Simulation summary

Crystal; Space group; System; Theory; Remark; Result
monoclinic gallia; -; point defect Re_Ga, in its lowest form at each charge; DFT-HSE06; not checked against measurements; "relaxation volume in charge state +3 with the Fermi level at the valence band maximum 6.0 Å3; relaxation volume (charge state +3, electron reservoir at the CBM) 28.2 Å3"
the gas-phase dissociation EtCOMe → CH3CH2CO + CH3; -; parent molecule: 2-butanone; B2GP-PLYP-D3(BJ)//ωB97X-D3(BJ); not checked against measurements; bond cleavage energy at 0 K 3.46 eV
amorphous Al2O3 with 7.2 OH per nm²; -; reaction OH* + triazole → C2H2N3* + H2O (triazole = 1,2,4-triazole), 1.11 nm² cell, gas at 10 Pa; transition-state theory on HSE06-D3(BJ)//r2SCAN+rVV10; "r2SCAN+rVV10 missed its lab check on sticking probabilities; a lower path may exist; includes a surface proton's move; one patch of a glass that a learned potential made; other bonds change too; the slab has a lower form"; "Arrhenius activation energy at 250 °C, relative to the adsorbed state 1.07 eV; log10 of the rate constant from the adsorbed state in s⁻¹ at 250 °C 1.8"
gas-phase reaction AlMe2Cl(AsH3) → AlMe2Cl + AsH3; -; -; a collision-limit estimate on PBE0-D3(BJ); not checked against measurements; log10 of the upper-bound first-order rate constant (s⁻¹) in the high-pressure limit at 200 °C 12.4
GaH + H⁺ + 2e⁻ channel in the electron ionization of gas-phase GaH2; -; -; r2SCAN-D4//ωB97X-D3(BJ); not checked against measurements; thermochemical threshold E_th(0 K) 15.45 eV
amorphous indium gallium oxide with an atomic In:Ga ratio of 1:5; -; "O atom (bonded to 4 Ga; to 3 Ga without the defect; 3.39 Å from the defect) at an O vacancy holding one H (charge +1; as H on metal; the missing O was bonded to 3 Ga; nearest metals Ga at 2.0 Å, Ga at 2.2 Å, Ga at 2.7 Å, Ga at 3.0 Å and Ga at 3.3 Å)"; LAK on r2SCAN geometries; "such values missed their lab check; a learned potential made the glass; includes a lasting rearrangement of the glass; the sign means little, as η is near 1"; ¹⁷O NMR quadrupolar coupling parameter C_Q 2.87 MHz
ZrSi2 (zirconium disilicide); Cmcm; point defect V_Si, the 4c Si site whose nearest neighbor is Si at 2.39 Å; DFT-r2SCAN; -; "Ω_rel (supercell size: 216 sites) -4.7 Å3; d_min(vacancy–Si) 2.09 angstrom"
ceria (CeO2); Fm-3m; Zn on Ce's site; DD-RSH-CAM; -; "shortest Zn–O bond length, q = +1 2.02 angstrom; Zn off-site displacement, q = +1 0.77 angstrom; shortest Zn–O bond length, q = 0 2.03 angstrom; Zn off-site displacement, q = 0 0.58 angstrom; shortest Zn–O bond length, q = -2 2.07 angstrom; Zn off-site displacement, q = -2 0.67 angstrom"
the gas-phase dissociation ZnCl(OMe) → ZnCl + OCH3; -; -; ωB97M-V//ωB97X-D3(BJ); not checked against measurements; bond cleavage energy at 0 K 3.43 eV
BaTiO3 perovskite; -; (111) film at +2% biaxial strain, space group Cm, pseudocubic axes a ≤ b ≤ c, single domain at 0 K and fixed strain; DFT (LDA); "the same calculation in r2SCAN+rVV10 missed its lab check; the cell is polar, so this may be a frozen ferroelectric's response"; "effective dielectric constant perpendicular to the film plane over a ±1 MV/cm field range 48.4; out-of-plane ΔP at 1 MV/cm (stiffer polarity) 4.19 μC cm⁻²; stored energy density U (E = 1 MV/cm, out of plane, stiffer polarity) 2.11 J/cm³"
rock-salt ZrN; Fm-3m; Si on N's site; RPBE; not checked against measurements; "trace of the relaxation volume tensor 14.6 Å3; rate of change of formation energy with (001) in-plane biaxial tensile strain -339 meV/%; ∂E_form/∂ε for [100] uniaxial loading with free lateral relaxation, tensile strain positive -139 meV/%"
a-InGaZnO4; -; "O atom (bonded to 1 In and 3 Zn; 2.65 Å from the defect) at an O vacancy holding one H (charge -1; as H on metal; the missing O was bonded to 1 In and 3 Zn; nearest metals Zn at 1.7 Å, Zn at 1.9 Å, Zn at 2.6 Å, In at 3.1 Å and Ga at 3.3 Å)"; LAK on r2SCAN geometries; "such values missed their lab check; a learned potential made the glass; metals trap two of the electrons, and in HSE06 such forms are almost never as stable as charge +1"; ¹⁷O NMR quadrupolar coupling parameter C_Q -1.45 MHz
conversion of CH3C(O)OOH and Ge(OH)2(SiH3)2 to CH3COOH and Ge(OH)2(SiH3)(OSiH3) in an aqueous medium; -; undissociated molecules at 1 mol/L in pure water, no explicit solvent; DLPNO-CCSD(T)/CBS//B3LYP-D4 plus ωB97M-V/SMD solvation; checked against only a few measurements; Gibbs free energy of reaction at 25 °C -465.9 kJ/mol
cubic rocksalt (B1) AlN with zinc and vanadium substituting 33.3% and 16.7% of the cations, respectively; -; stress-free, one quasi-random Al24Zn16V8N48 cell; DFT (LDA); not checked against measurements; lattice parameter a 4.120 angstrom
O2* → 2 O* on Ir(111); -; -; harmonic transition-state theory on r2SCAN+rVV10//rev-vdW-DF2; the same calculation in rev-vdW-DF2 missed its lab check on barriers; "200 °C forward rate constant, log10(k/s⁻¹) 10.9; 300 °C forward rate constant, log10(k/s⁻¹) 11.3; 400 °C forward rate constant, log10(k/s⁻¹) 11.6; log₁₀(k_−1/s⁻¹), reverse step, per site with θ = 1 for each reacting adsorbate, T = 300 °C -11.0; log10 of the probability of reaction per surface impingement from the gas at 300 °C 0.0"
SiF2* on mixed Ru/Si-terminated RuSi(110) (CsCl structure); -; -; rev-vdW-DF2; this method missed its lab check on binding energies; "harmonic ΔG_ads at 200 °C, 10 Pa -1.04 eV; harmonic ΔG_ads at 300 °C, 10 Pa -0.79 eV; harmonic ΔG_ads at 400 °C, 10 Pa -0.54 eV"